{"compound": "NC–Si(O)–NH–Si–CH3 dimer under +1% strain", "method": "VASP (PBE, half hole)", "right-atom Si 2p BE shift [eV]": 0.73}
{"compound": "GaTl3S3", "space_group": "No. 15", "method": "optB86b-vdW", "theoretical band gap [eV]": 1.34}
{"compound": "TlBiP2O8", "space_group": "No. 12", "method": "HSE", "theoretical band gap [eV]": 3.77}
{"compound": "UBeO4", "space_group": "No. 63", "system": "compare: mixture", "method": "PBE against the same mixture", "ΔE_PBE vs. competing-phase mixture [meV/atom]": 44}
{"compound": "θ-CuAl2", "space_group": "I4/mcm", "system": "(211) surface", "method": "r²SCAN", "work function [eV]": 4.19}
{"compound": "Be3Ni", "space_group": "No. 221", "method": "GGA-PBE", "heat of formation [eV per atom]": -0.26}
{"compound": "PdMgF6", "space_group": "No. 148", "method": "r²SCAN", "density [g/cm^3]": 4.24, "energy above the convex hull of competing phases [meV/atom]": -69, "atomization energy per atom [eV per atom]": 3.74, "lab value": "density = 4.21 g/cm³ (LiSbF6 type, X-ray)"}
{"compound": "WS2:As ([As] = 10^19 cm⁻³, growth temperature 900 °C, anion share 0.1)", "method": "VASP (PBEsol)", "log10 of the p-type carrier density in 1/cm³": 18.40, "supersaturation expressed as a chemical potential difference [eV]": -0.266}
{"compound": "HfN on nitride planes Al·Al·Al·Al·Al·Al·Al·Al·Al·Al on GaN at −2% strain, In in channel plane 2", "method": "GGA-PBEsol", "remark": "planes in order from the GaN", "mean energy barrier height [eV]": 1.44, "minimum rumpling of a nitride plane [Å]": 0.59, "depth of the electron gas [Å]": 3.52, "subband spacing [eV]": 1.07}
{"compound": "CsAsO3", "space_group": "No. 148", "method": "vdW-DF3-opt2", "V/N [Å³ per atom]": 18.7}
{"compound": "SrTl2XeS2", "space_group": "No. 164", "method": "rev-vdW-DF2", "total magnetic moment per atom [Bohr magnetons per atom]": 0.00}
{"compound": "Zn2P2S6 (zinc phosphorus trisulfide)", "space_group": "No. 12", "method": "HSE06+D3", "total magnetic moment per atom [Bohr magnetons per atom]": 0.00}
{"compound": "PtRhSb", "space_group": "No. 62", "method": "GGA-PBEsol", "V/N [Å³ per atom]": 16.8}
{"compound": "Pt/Co3/Rh1/Cu1/Ag1 at −1.5% strain", "method": "GGA-PBEsol", "magnet + cap strain energy [J m-2]": 2.49}
{"compound": "Na2CeO3 (sodium cerate)", "space_group": "No. 12", "method": "the study of doping limits (r²SCAN, against HSE06's band edges)", "p-type doping limit above the VBM [eV]": 1.33, "CBM energy minus n-type Fermi-level pinning energy [eV]": 0.14}
{"compound": "ScErOS2", "space_group": "No. 129", "method": "r²SCAN", "density [g/cm^3]": 5.28}
{"compound": "In2Pt (3 3 1) surface", "space_group": "No. 225", "method": "GGA-PBE", "surface energy [J m-2]": 0.79}
{"compound": "Ni12KB6", "space_group": "No. 166", "method": "r²SCAN", "density [g/cm^3]": 6.97, "energy above the convex hull of competing phases [meV/atom]": 40, "atomization energy per atom [eV per atom]": 5.17, "electronic DOS g(E_F) [per eV per atom]": 0.45}
{"compound": "BN: monolayer hexagonal BN with 1 C and 1 O added, and 3 B removed, structure b1adc7", "method": "Our DFT code (PBEsol)", "energy referenced to the starting point [eV]": 2.90}
{"compound": "Ir4LaB4", "space_group": "No. 137", "system": "nonmagnetic calculation", "method": "r²SCAN", "density [g/cm^3]": 14.18, "atomization energy per atom [eV per atom]": 6.86, "electronic DOS g(E_F) [per eV per atom]": 0.37}
{"compound": "CaSnSiO5", "space_group": "C2/c", "method": "DD-r²SCANH with spin-orbit coupling", "theoretical band gap [eV]": 7.10}
{"compound": "Zr3YCsN5 (0001) surface", "space_group": "No. 186", "system": "same orientation, cut at a different position", "method": "r²SCAN+rVV10", "surface energy [J m-2]": 1.21}
{"compound": "Hf2PS2", "space_group": "R-3m", "system": "(0001) surface", "method": "r²SCAN", "surface energy [J m-2]": 0.04}
{"compound": "Ru2Y2I", "space_group": "No. 187", "method": "r²SCAN", "V/N [Å³ per atom]": 26.5}
{"compound": "Mo4VB2As (0 0 1) surface", "space_group": "No. 140", "method": "r²SCAN+rVV10", "surface energy [J m-2]": 2.39}
{"compound": "HfRb2O3", "space_group": "No. 62", "method": "HSE", "V/N [Å³ per atom]": 19.6}
{"compound": "inverse perovskite InLa3N (1 1 1) surface", "method": "GGA-PBE", "work function [eV]": 3.15}
{"compound": "Cs2Th(AsO4)2", "space_group": "I41/amd", "method": "r²SCAN", "density [g/cm^3]": 5.12, "energy above the convex hull of competing phases [meV/atom]": -22, "atomization energy per atom [eV per atom]": 5.05}
{"compound": "PuNpO6", "space_group": "No. 2", "method": "r²SCAN", "heat of formation [eV per atom]": -2.78}
{"compound": "MgBa2Sb2", "space_group": "No. 62", "method": "r²SCAN+rVV10", "total magnetic moment per atom [Bohr magnetons per atom]": 0.00}
{"compound": "BeK2Br4", "space_group": "No. 11", "method": "r²SCAN", "V/N [Å³ per atom]": 31.2}
{"compound": "SnS, doped with 10^19.6 cm⁻³ Li, grown at 450 °C with anion share 1", "method": "Our DFT code (r²SCAN)", "log10 of the p-type carrier density in 1/cm³": 19.98, "log10(compensating charge concentration [cm^-3])": 12.84, "supersaturation expressed as a chemical potential difference [eV]": -0.252}